| Crystal | Space group | Case | Functional | Ionization energy [eV] |
|---|---|---|---|---|
| CdGaSbTe(11-20) surface | R3m | t_film = 4.4 Å | DFT-HSE06 | 5.59 |
| BaN6 | P21/m | (010) surface, 6.5 Å film | DFT-r2SCAN | 5.29 |